gaseous CoOBr2⁺, quintet, rearranged, cation of: dibromooxocobalt
functional: ωB97X-D3(BJ)
Co–O distance: 1.903 angstrom
distance between the closest pair of cobalt and bromine atoms: 2.191 angstrom

gaseous SnH3Br
functional: PBE0-D3(BJ)
dipole moment: 2.28 D
orbital energy of the HOMO: -8.15 eV
computed H-L gap: 6.94 eV
ZPE: 54.9 kJ/mol
standard-state entropy at 298 K: 288 J/(mol K)
harmonic wavenumber of the most intense infrared absorption: 687 1/cm